{"compound": "sphalerite-type CdTe", "system": "Hᵢ diffusion, path: the lowest for long-range travel, charge +1", "method": "DFT-r2SCAN", "remark": "not checked against measurements", "migration barrier at a hydrostatic volume change of -1.5% [eV]": 0.503, "migration barrier at a hydrostatic volume change of +1.5% [eV]": 0.589, "migration barrier at -2% biaxial strain in the (001) plane in the most favourable orientation [eV]": 0.452, "migration barrier at +2% biaxial strain in the (001) plane in the most favourable orientation [eV]": 0.557, "migration barrier at -1% strain under uniaxial stress along [110] in the most favourable orientation [eV]": 0.498, "migration barrier at +1% strain under uniaxial stress along [110] in the most favourable orientation [eV]": 0.553}